Compound, Space group, System, Functional, Remark, Result, lab value
melilite-type Sr2MgSi2O7, -, -, SCAN, -, formation energy -3.3 eV per atom, "formation enthalpy = -921.74 kcal/mol, or -3.3309 eV/atom (298 K)"
pyrite-type NiS2, Pa-3, -, revPBE+D3, D3 may have made this false, formation energy -0.4 eV per atom, formation enthalpy = -140 kJ/mol (298 K)
KV2O4(IO3)3, #46, single point on the r2SCAN geometry, B3LYP, -, calculated least direct gap 3.16 eV, -
α-P4S3, -, -, B3LYP, it relaxed far from the starting structure, calculated least direct gap 4.59 eV, -